Within optB88-vdW, GeSi5 (space group P3m1) (+0.75% biaxial strain in the (0001) plane) is found to have an E_strain of 1.473 meV per atom and an average in-plane normal stress (+ tensile, − compressive) of 1.484 GPa. trigonal ordered Ga0.5Al0.5BN2 (space group No. 156) (under biaxial strain of +0.75% in the (0001) plane) was studied in MACE-MPA-0 (machine-learned potential), where its E_strain equals 1.564 meV per atom and its average in-plane normal stress (+ tensile, − compressive) equals 3.949 GPa. Within PET-MAD-S 1.6 (machine-learned potential), tetragonal PbGeSi14 (space group No. 111) (+2% (100) biaxial strain, out-of-plane dimension fixed) is found to have an E_strain of 9.511 meV per atom and an average in-plane normal stress (+ tensile, − compressive) of 3.411 GPa. rhombohedral Pt4Pd intermetallic (space group No. 166) (under biaxial strain of +0.8% in the (0001) plane) was studied in PET-MAD-S 1.6 (machine-learned potential), where its E_strain equals 1.180 meV per atom and its average in-plane normal stress (+ tensile, − compressive) equals 1.510 GPa. Ir4Cd (space group R-3m) (-1.5% biaxial strain in the (0001) plane) was studied in PET-OMat-S (machine-learned potential), where its E_strain equals 12.34 meV per atom and its average in-plane normal stress (+ tensile, − compressive) equals -8.790 GPa. cubic CsCdCl3 (space group No. 221) (under biaxial strain of -3% in the (001) plane) was studied in BLYP, where its E_strain equals 10.18 meV per atom and its average in-plane normal stress (+ tensile, − compressive) equals -1.787 GPa. Within PET-OMat-S (machine-learned potential), monoclinic IrCo2Pt intermetallic (space group No. 12) (under biaxial strain of +1% in the (001) plane) is found to have an E_strain of 2.906 meV per atom and an average in-plane normal stress (+ tensile, − compressive) of 3.452 GPa. rhombohedral aluminum bismuth oxide (AlBiO3) (space group No. 148) (+2.4% (0001) biaxial strain, out-of-plane dimension fixed) was studied in PBE+D3(BJ), where its E_strain equals 12.93 meV per atom and its average in-plane normal stress (+ tensile, − compressive) equals 5.964 GPa. CdZnSeTe (space group Pmm2) (+2% biaxial strain in the (001) plane) was studied in PET-MAD-S 1.6 (machine-learned potential), where its E_strain equals 3.711 meV per atom and its average in-plane normal stress (+ tensile, − compressive) equals 1.030 GPa. Within DFT (PBE), orthorhombic yttrium aluminum nitride (YAl3N4) (space group No. 65) (under biaxial strain of +1.5% in the (001) plane) is found to have an E_strain of 6.804 meV per atom and an average in-plane normal stress (+ tensile, − compressive) of 7.170 GPa. Within PET-MAD-S 1.6 (machine-learned potential), monoclinic ordered TiSi0.625Ge0.375 (space group No. 10) (under biaxial strain of +3% in the (001) plane) is found to have an E_strain of 12.06 meV per atom and an average in-plane normal stress (+ tensile, − compressive) of 4.158 GPa. tetragonal B2NAs (space group No. 115) (under biaxial strain of +0.5% in the (110) plane) was studied in r2SCAN meta-GGA, where its E_strain equals 0.640 meV per atom and its average in-plane normal stress (+ tensile, − compressive) equals 2.375 GPa. Within MACE-MPA-0+D3(BJ) (machine-learned potential), monoclinic ordered Ge1.5Si1.5N4 (space group No. 5) (under biaxial strain of -1% in the (100) plane) is found to have an E_strain of 1.957 meV per atom and an average in-plane normal stress (+ tensile, − compressive) of -2.972 GPa. Within MACE-MPA-0+D3(BJ) (machine-learned potential), PbSiAs2 (space group R3m) (+1.5% biaxial strain in the (0001) plane) is found to have an E_strain of 1.581 meV per atom and an average in-plane normal stress (+ tensile, − compressive) of 0.624 GPa. orthorhombic hafnium tin oxide (HfSnO4) (space group No. 65) (-1.5% uniaxial strain parallel to [010]) was studied in DFT (PBE), where its E_strain equals 3.647 meV per atom and its tension-positive uniaxial stress equals -5.925 GPa. Within DFT (PBEsol), trigonal ordered Mg0.5Zn0.5S0.75Se0.25 (space group No. 156) (under biaxial strain of +0.8% in the (0001) plane) is found to have an E_strain of 0.899 meV per atom and an average in-plane normal stress (+ tensile, − compressive) of 0.906 GPa.